Simulation summary

## Ti$_3$TaFe$_8$AlSi$_3$ (Pm$\bar{3}$m)
r2SCAN results
magnetic moment: 0.0 μ_B/atom

## Hf$_2$Zr$_2$Os$_2$PdPtSb$_4$ (R3m)
r2SCAN results
magnetic moment: 0.0 μ_B/atom

## NiSc$_4$N$_3$ (Cmcm)
r2SCAN results
magnetic moment: 0.0 μ_B/atom

## Ag$_4$PbP$_{12}$ (P2$_1$/c)
r2SCAN results
magnetic moment: 0.0 μ_B/atom

## half-Heusler ScPdSb (F$\bar{4}$3m)
optB86b-vdW results
magnetic moment: 0.0 μ_B/atom

## La$_5$Si$_3$O$_{13}$ (P6$_3$/m)
r2SCAN results
magnetic moment: 0.0 μ_B/atom

## La$_2$W$_3$O$_{12}$ (lanthanum(III) tungstate) (P$\bar{4}$2$_1$m)
r2SCAN0 results
magnetic moment: 0.0 μ_B/atom

## MgMnGe (Pnma)
r2SCAN results
magnetic moment: 0.0 μ_B/atom